formula & symmetry & system & method & remark & ΔE$_f$ [eV] \\
\hline
InGa3Al4Se8 & P3m1 & neutral Ga-on-Se antisite (site 5 of 8), 48-atom cell, from the pure elements & r2SCAN+D4 & - & 3.22 \\
Na2MnSnO4 & P2/m & neutral H interstitial, 32-atom cell, from the pure elements & DFT-r2SCAN & - & 1.84 \\
TiCu$_2$Al & P4mm & neutral Ti vacancy (V$_\text{Ti}$) (site 1 of 3), 48-atom supercell, elemental reference states & MACE-MPA-0 (machine-learned potential) & - & 1.72 \\
Mn$_3$Fe$_3$Ga$_2$ & Pmmm & neutral Fe vacancy (V$_\text{Fe}$) (site 2 of 3), 32-atom supercell, elemental reference states & DFT-r2SCAN & doubtful & 1.01 \\